Computed values

| Compound | Space group | Functional | Result |
|---|---|---|---|
| K₂TiSi₆O₁₅ | P2₁ | r²SCAN | electron effective mass at 9° from the normal to the bc plane 45 m0 |
| EuSHBr | #186 | r2SCAN+rVV10 | energy above the hull (EAH) 76 meV atom⁻¹; crystal binding energy relative to isolated atoms 3.82 eV atom⁻¹; ρ 4.26 g cm⁻³ |